Computed values

1. bismuth cobalt iron oxide (Bi2CoFeO6) (R3): MACE-MPA-0 (machine-learned potential) lowest optical phonon at the zone centre (negative if imaginary) 66.40 cm⁻¹
2. cobalt platinum silicide (CoPt2Si6) (Immm): PET-OMat-S (machine-learned potential) lowest optical phonon at the zone centre (negative if imaginary) 84.66 cm⁻¹
3. HfTiNbWN4 (P2/m): PET-OMat-S (machine-learned potential) lowest optical phonon at the zone centre (negative if imaginary) -197.2 cm⁻¹
4. MgCd2SSe2 (Imm2), -3.6% biaxial strain in the (001) plane, other dimensions held: LDA (remark: doubtful) lowest optical phonon at the zone centre (negative if imaginary) 31.10 cm⁻¹
5. HfSe2, sheet: LDA lowest optical phonon at the zone centre (negative if imaginary) 96.42 cm⁻¹
6. tantalum niobium vanadium nitride (Ta3Nb3V2N8) (P3m1): MACE-MPA-0 (machine-learned potential) lowest optical phonon at the zone centre (negative if imaginary) 34.09 cm⁻¹
7. GeSe (germanium(II) selenide), two-dimensional (2D) nanosheet: PBEsol lowest optical phonon at the zone centre (negative if imaginary) 191.1 cm⁻¹
8. BaS (barium monosulfide) (P63/mmc), +1.6% uniaxial strain along [1-100]: PBEsol lowest optical phonon at the zone centre (negative if imaginary) 47.57 cm⁻¹